Relaxed structures from a DFT study of the reaction HI* → H* + I* on Si-terminated TaSi2(10-12) precovered with 6.5 I per nm²

They can include metastable forms and reference structures, such as a clean host or a free molecule. Learned potentials proposed many of the starting structures, and made any amorphous part.

A slab (I10Si60Ta27), relaxed in rev-vdW-DF2 with the first 45 atoms held:
97
Lattice="14.3049 0 0 -4.6427 10.6756 0 0 0 27.5" pbc="T T F"
Si 10.787 1.638 6
Si 6.519 2.264 6.038
Si -0.298 5.197 6
Si 9.74 5.822 6.038
Si 2.923 8.755 6
Si -1.344 9.381 6.038
Si 13.721 0.529 6.488
Si 2.636 4.087 6.488
Si 5.857 7.646 6.488
Ta 8.317 0.564 6.88
Si 4.068 1.101 6.86
Ta 11.538 4.123 6.88
Si 7.289 4.66 6.86
Ta 0.454 7.681 6.88
Si 10.509 8.218 6.86
Ta 0.257 3.004 7.31
Ta 3.478 6.563 7.31
Ta 6.698 10.121 7.31
Ta 1.67 0.107 7.74
Ta 4.891 3.665 7.74
Ta 8.112 7.224 7.74
Si 9.069 3.049 7.759
Si -2.015 6.607 7.759
Si 1.205 10.166 7.759
Si 12.182 1.921 8.132
Si 1.098 5.48 8.132
Si 4.319 9.038 8.132
Si 6.761 2.045 8.581
Si 2.493 2.671 8.62
Si 9.981 5.604 8.581
Si 5.714 6.229 8.62
Si -1.103 9.162 8.581
Si 8.935 9.788 8.62
Si 9.695 0.936 9.069
Si -1.389 4.494 9.069
Si 1.831 8.053 9.069
Si 0.042 1.508 9.442
Si 3.263 5.067 9.442
Si 6.483 8.625 9.442
Ta 4.291 0.971 9.461
Ta 7.512 4.53 9.461
Ta 10.733 8.088 9.461
Ta 10.536 3.411 9.891
Ta -0.548 6.97 9.891
Ta 2.672 10.528 9.891
Ta 11.95 0.526 10.274
Si 5.066 3.476 10.311
Ta 0.86 4.089 10.279
Si 8.275 6.985 10.323
Ta 4.092 7.649 10.308
Si -2.817 10.568 10.306
Si 8.21 2.328 10.69
Si 11.41 5.86 10.691
Si 0.324 9.423 10.703
Si 12.774 3.097 11.143
Si 2.631 2.445 11.205
Si 5.94 6.029 11.194
Si 1.705 6.642 11.171
Si 9.094 9.555 11.242
Si 4.913 10.211 11.15
Si 5.741 1.338 11.686
Si 8.946 4.885 11.744
Si -2.162 8.497 11.709
Ta 0.253 1.426 11.967
Ta 6.7 8.542 11.991
Ta 3.53 5.009 12.092
Si 10.401 1.91 12.249
Si -0.653 5.447 12.203
Si 2.52 9.043 12.183
Ta 3.331 0.258 12.369
Ta 6.558 3.805 12.367
Ta 9.809 7.347 12.373
Ta 7.979 0.901 12.819
Si 12.17 0.293 12.881
Si 1.101 3.854 12.914
Ta 11.211 4.441 12.856
Si 4.289 7.606 12.931
Ta 0.076 8.007 12.912
Si 4.172 2.7 13.024
Si 7.435 6.331 13.1
Si -3.662 9.927 13.092
Si -2.179 6.76 13.546
Si 0.992 10.336 13.506
Si 12.893 2.572 13.694
Si 8.854 3.277 13.715
Si 5.145 9.877 13.748
Si 1.795 6.205 13.76
I 5.257 5.048 14.633
I 3.1 1.535 15.07
I 9.79 8.615 15.1
I 6.873 0.616 15.492
I 11.836 5.283 15.634
I -0.355 8.424 15.728
I 13.294 1.859 16.105
I 8.481 3.907 16.193
I 2.014 5.504 16.229
I 5.674 9.293 16.168
